{"formula": "MgCoPd2B", "sg": "No. 123", "xc": "BEEF-vdW", "average volume per atom [Å³ per atom]": 14}
{"formula": "Ga3AlBSb5", "sg": "No. 160", "case": "+3% equibiaxial strain in (0001)", "xc": "PET-OMat-S (machine-learned potential)", "average volume per atom [Å³ per atom]": 29}